r²SCAN+U run on monoclinic Co1 O7 P2 Pd1 (C2) finished: hole mass m_h at 13 degrees from [10−1] = 5.6 m_0, effective mass of holes in the b direction = 12 m_0, hole mass m_h at 12 degrees from [101] = 26 m_0
r²SCAN run on tetragonal Mg1 Pd1 Ru1 Sc1 (P4mm) finished: R(450 nm) = 44 %, R(550 nm) = 52 %, R(633 nm) = 61 %, R(650 nm) = 63 %
r²SCAN+rVV10 run on orthorhombic Ag1 Li1 Te3 Th1 (Cmcm) finished: atomic volume = 30.1 Å³/atom
r²SCAN run on monoclinic C2 Cs1 O2 (C2/m) finished: dE_g/dP = -50.0 meV/GPa, theoretical band-gap deformation potential dE_g/d ln V = 0.76 eV, theoretical hydrostatic deformation potential of the lowest direct gap (dE/d ln V) = 0.23 eV, B = 15.1 GPa
r²SCAN run on orthorhombic Ta1 Ti3 (Pmm2) finished: average atomic basin volume of titanium from Bader analysis = 14.5 Å³, average atomic basin volume of tantalum from Bader analysis = 26.9 Å³
r²SCAN run on tetragonal In2 La1 Mg6 (P4/mmm) finished: average atomic basin volume of lanthanum from Bader analysis = 27.2 Å³, average atomic basin volume of magnesium from Bader analysis = 17.8 Å³, average atomic basin volume of indium from Bader analysis = 45.4 Å³
r²SCAN run on full-Heusler Ru2TiSn finished: conduction-band density-of-states effective mass = 4.5 m_0, conduction-band effective DOS at 300 K = 2.4e+20 cm^-3, energy separation to the next conduction band = 0.00 eV, effective mass of holes = 0.19 m_0, DOS effective mass m*_DOS (holes) = 0.46 m_0, effective density of states in the valence band at 300 K = 7.9e+18 cm^-3
r²SCAN run on trigonal ordered Ba0.25Sr0.75Mg2 (P3m1) finished: R(450 nm) = 61 %, R(550 nm) = 62 %, R(633 nm) = 77 %, R(650 nm) = 78 %
r²SCAN run on monoclinic Co3 Mg1 Sb3 V2 (Cc) finished: E_g (r2SCAN, no SOC) = 0.82 eV
r²SCAN run on CrCuAl2 (P4/mmm) finished: unscreened free-electron (Drude) plasma energy = 4.16 eV, minimum Drude plasma frequency over polarization directions = 4.10 eV, energy of the lowest plasmon mode = 17.25 eV, opaque-surface solar absorptance α_sol = 43 %, visible transmittance T_vis at a film thickness of 10 nm = 19 %, width of the photon-energy range with hyperbolic dispersion = 0.00 eV
r²SCAN run on orthorhombic ordered Sr2.5Ca0.5AlO4F (Fmm2) finished: modulus of rigidity = 64.0 GPa, elastic modulus = 159 GPa, Poisson's ratio = 0.24, density ρ = 4.68 g/cm3, B = 102 GPa, universal anisotropy index A^U = 0.12
r²SCAN run on orthorhombic Cr1 Rh6 Zn5 (Cmmm) finished: E_form = -0.41 eV per atom
r²SCAN+rVV10 shifted to the HSE06 gap run on trigonal Al2 Mg2 S3 Te2 (P-3m1) finished: static index of refraction (electronic only) = 2.39, electronic contribution to the dielectric constant = 5.72, n at 589 nm = 2.52, birefringence in the long-wavelength limit = 0.056, birefringence at 589 nm = 0.075, V_d = 15
r²SCAN run on trigonal Ca4 O9 V2 (P-3c1) (remark: elastically unstable) finished: C11 = 233 GPa, C12 = 131 GPa, C13 = 61.3 GPa, C33 = 193 GPa, C44 = 8.7 GPa, C14 = 23.7 GPa
r²SCAN run on Ca2Pt7CuP3 (I-4m2) finished: theoretical E_g^SOC = 0.00 eV
r²SCAN+rVV10 run on orthorhombic As2 In1 K2 Sr1 (Pmc2_1) finished: theoretical band gap = 0.00 eV
r²SCAN run on tetragonal Au5 Ba1 Mg1 Si2 (P4/mmm) finished: modulus of the magnesium nuclear quadrupole coupling e²Qq/h = 0.500 MHz, Mg NQR frequency ν_NQR (highest line) = 0.150 MHz, EFG V_zz (Si) = -0.66 ×10²¹ V/m², (V_xx − V_yy)/V_zz at the Si site = 0.00
r²SCAN run on rhombohedral Ba4 O12 Ru3 Zr1 (R-3m) finished: avg. Bader charge (Ba) = 1.62 e, avg. Bader charge (Zr) = 2.61 e, avg. Bader charge (Ru) = 1.74 e, avg. Bader charge (O) = -1.19 e
r²SCAN run on tetragonal Mn1 Si2 Ta1 Y2 (P-4m2) finished: average interband ε₂ between 800 and 2500 nm = 28
r²SCAN run on monoclinic Ca2 N4 Sc1 Ta1 (P2/m) finished: Sc 3d electron count per atom (filled states) = 1.4, Sc 3d-band center vs. VBM (occupied states) = -2.52 eV, Ta 5d electron count per atom (filled states) = 2.7, Ta 5d-band center vs. VBM (occupied states) = -3.70 eV, N 2p electron count per atom (filled states) = 4.4, N 2p-band center vs. VBM (occupied states) = -2.55 eV
r²SCAN run on tetragonal Rh2 Ti3 W1 (P4/mmm) finished: distance between the nearest titanium and rhodium atoms = 2.66 Å, distance between the nearest titanium and tungsten atoms = 2.69 Å
r²SCAN run on trigonal Hf2 In3 Pd4 (P-3m1) finished: average interband ε₂ between 800 and 2500 nm = 33
r²SCAN run on tetragonal Hf4 N4 Sc1 (I4/m) finished: R(450 nm) = 58 %, R(550 nm) = 65 %, R(633 nm) = 63 %, R(650 nm) = 62 %
r²SCAN + SOC run on C5H6ClCrNO3 (Cc) finished: r²SCAN bandgap including SOC = 3.28 eV